| formula | space group | system | method | remark | ionization energy [eV] |
|---|---|---|---|---|---|
| ordered In0.5Ga0.5Se | #51 | free-standing 2D crystal, 1 monolayer | r2SCAN+D4 | - | 6.0 |
| ordered Ga0.8Al0.2As0.8Sb0.2 | #160 | (11-20) slab, film thickness 4.1 Å | r2SCAN | - | 5.5 |
| ordered GaP0.4As0.2Sb0.4 | #44 | (010) slab, film thickness 8.1 Å | SG4 | - | 4.5 |
| KICl2 | #15 | (001) slab, film thickness 13.0 Å | r2SCAN+D3(BJ)-ATM+SOC | - | 6.5 |
| AuSnInSe3 | #63 | (010) slab, film thickness 13.9 Å | HISS+SOC | - | 5.5 |
| Pb4SnSSe4 | #160 | (11-20) slab, film thickness 4.3 Å | PBEsol | - | 4.7 |
| BaGaAlTe4 | - | film with its surfaces parallel to the (100) planes, film thickness ~8 Å, plane indexed on the ordered lattice, Se replacing the outermost Te atoms | TASK | - | 5.8 |
| ordered Sr0.2Ca0.8S | #12 | (010) slab, film thickness 8.1 Å | PBEsol | - | 4.4 |
| MgSn3O4 | - | free-standing 2D crystal | HSEsol | doubtful | 3.8 |
| ordered Sb2S0.5Te2.5 | #12 | free-standing 2D crystal, 2-layer stack | r2SCAN+D3(BJ) | - | 4.9 |
| HgZnSeTe | P3m1 | (11-20) surface, 4.3 Å film | HISS | - | 6.3 |
| RbCo3O6 | #12 | (010) slab, film thickness 8.4 Å | PBEsol | - | 5.5 |
| Pb3Sn3S2Se4 | #164 | (10-10) slab, film thickness 7.3 Å | PBEsol | - | 4.9 |
| K4BeP2 | #166 | (11-20) slab, film thickness 5.5 Å | WC | - | 1.7 |
| BaMgBiH | #129 | (100) slab, film thickness 7.1 Å | EV93 | - | 3.0 |
| Cs2Al2P2S | #12 | (110) slab, film thickness 11.2 Å | r2SCAN+rVV10+SOC | - | 3.3 |